DFT results

tetragonal TiSi₂N₄ (space group I4̄2d, no. 122) | MACE-MPA-0 (machine-learned potential) | formation energy per atom -1.1 eV per atom
rhombohedral intermetallic V₇Fe₆ (space group R3̄m, no. 166) | PET-OMat-S (machine-learned potential) | formation energy per atom -0.1 eV per atom
NaNiTiO4 (space group Imma) | PBE+U | formation energy per atom -2.2 eV per atom
orthorhombic potassium copper zirconium sulfide (KCuZrS₃) (space group Cmcm, no. 63) | PBE | formation energy per atom -1.3 eV per atom